Task: estimate the r2SCAN+rVV10 result for (cyclopentadienyl)tris(dimethylamido)hafnium adsorbed on a full inhibitor layer of CF3COOH (bound by CF3COOH + OH* → C2O2F3* + H2O; 4.2 per nm²), less one molecule per cell, on amorphous HfO₂ with 6.7 OH per 100 Å² of surface (1.19 nm² cell) (remark: one patch of a glass that a learned potential made).
Answer: d_min(H_molecule–Hf_surface) 2.89 angstrom, Hf height of the precursor above the pristine layer's top heavy atom 0.6 angstrom and Bader net charge of the adsorbate 0.08 e